Simulation summary

| compound | symmetry | theory | ΔH_f [eV atom⁻¹] |
|---|---|---|---|
| Na2BeS2 | Ibam | r2SCAN+rVV10 | -1.29 |